Computed values

PBE run on Ni2Cu3Al5 [P4/mmm], (110) surface, 6.2 Å film finished: work function Φ = 4.6 eV
LDA (VWN) run on orthorhombic ordered MoS1.5Se0.5 [#31], two-dimensional structure, 2 layers finished: calculated E_g (direct) = 1.308 eV
HSEsol run on orthorhombic BiAgS(010) surface [#62], 6.6 Å film finished: IP = 5.3 eV
PBE run on NiCoFe, film, in (001) orientation,, about 12 Å thick (on the ordered crystal's own axes), with Ru for the outermost Fe finished: work function Φ = 5.2 eV
PET-MAD-S 1.6+D3(BJ) (machine-learned potential) run on orthorhombic SbAsS3 [#31] finished: atomic volume = 24 Å3/atom
PBE run on Zn7CdS4Se3Te [Pm] finished: E_form = -0.7 eV atom⁻¹
LDA run on orthorhombic NiCoMo2 [#47] finished: density of states within about 0.2 eV of the Fermi energy = 0.770 states/eV per atom, mean Fermi speed = 3.737 10⁵ m/s
LDA run on CaF2-type NiSi2(111) surface, 12.5 Å film finished: work function Φ = 4.7 eV [measured: NiSi2 (Fm-3m): work function = 5.03 eV]
vdW-DF2 run on TiWSi4 [F222], (110) surface, 6.1 Å film (remark: doubtful: it includes the strain energy of another functional's geometry) finished: surface formation energy = 1.9 J m-2
PBE0@PBE run on rhombohedral Pt3Ca2O8 [#166] finished: calculated band gap = 3.5 eV
HSE06@PBE run on monoclinic ordered Sn0.125Si0.875C [#6], V_{Si} (q = 0) (site 5 of 7), 32-atom cell (remark: doubtful) finished: calculated maximum bandgap in the neighbourhood of the Fermi energy = 1.194 eV
LDA run on HfVS4 [P-3m1], Cr substituting for V, 1 in 4 finished: density of states within about 0.4 eV of the Fermi energy = 0.423 states/eV per atom, spin polarisation in the vicinity of the Fermi level = 63.70 %, net spin magnetisation per cell = 5.097 μB, maximum spin magnetic moment on a single atom = 2.475 μB